Computed values

Formula	System	Method	Remark	Metal-atom polar displacement along the armchair axis (s = 0.17 Å) [Å]	Metal-atom polar displacement along the armchair axis (s = 0.31 Å) [Å]	Metal-atom polar displacement along the armchair axis (s = 0.47 Å) [Å]	Metal-atom polar displacement along the armchair axis (s = 0.63 Å) [Å]	Metal-atom polar displacement along the armchair axis (s = 0.79 Å) [Å]
an SnS-type monolayer of SnGeSeTe (Ge and Se above, Sn and Te below)	uniform polarization reversal at fixed lattice, s is the path length over all atoms	r2SCAN+rVV10	not checked against measurements	0.45	0.38	0.26	0.14	0.00